Formula & Symmetry & Case & Method & Remark & Surface formation energy [J/m2] \\
\hline
(100) AlAu surface & Pnma & 12.4 Å film & DFT-HSE06 & doubtful: it includes the strain energy of another functional's geometry & 1.24 \\
(110) AgHfPd$_2$ surface & P4/mmm & 7.2 Å film & DFT-r2SCAN & - & 1.47 \\
(11$\bar{2}$0) Ba$_3$Pt$_3$Sr surface & R$\bar{3}$ & 9.3 Å film & DFT-r2SCAN & - & 0.58 \\
(11$\bar{2}$0) C$_4$Ta$_2$WZr surface & R3m & 6.3 Å film & DFT-r2SCAN & - & 3.14 \\
(11$\bar{2}$0) FrLuS$_2$ surface & P6$_3$/mmc & 7.9 Å film & DFT-PBEsol & - & 0.50 \\
(110) CuHf$_2$Pd surface & P4/mmm & 9.2 Å film & DFT-PBEsol & - & 1.86 \\
(100) FrLiPo surface & P4/nmm & 10.3 Å film & DFT-PBEsol & - & 0.26 \\
(11$\bar{2}$0) CaRhSb$_2$ surface & R3m & 4.3 Å film & DFT-r2SCAN & - & 0.80 \\
(101) BMg$_2$Pd$_2$Pt$_4$ surface & I4/mmm & 9.3 Å film & DFT-PBEsol & - & 1.82 \\
(100) Ag$_5$Pd surface & Cmmm & 8.1 Å film & r2SCAN+SOC & doubtful: it includes the strain energy of another functional's geometry & 1.11 \\
(010) InSn$_4$Sr surface & Immm & 14.0 Å film & DFT-PBEsol & - & 0.72 \\
Ga2AlBAs4 & Cm & (010) surface, 9.6 Å film & DFT (LDA) & doubtful: it includes the strain energy of another functional's geometry & 0.77 \\